hexagonal TaN (tantalum nitride) in No. 189, ε structure, uniaxial tensile stress in the [10-10] direction / DFT (r2SCAN) / Ta-N bond length (most elongated bond of this type) under a tensile strain of 0% 2.041 Å / Ta-N bond length (most elongated bond of this type) under a tensile strain of 1% 2.049 Å / Ta-N bond length (most elongated bond of this type) under a tensile strain of 2.5% 2.061 Å / Ta-N bond length (most elongated bond of this type) under a tensile strain of 5% 2.081 Å / Ta-N bond length (most elongated bond of this type) under a tensile strain of 7.5% 2.102 Å / Ta-N bond length (most elongated bond of this type) under a tensile strain of 10% 2.124 Å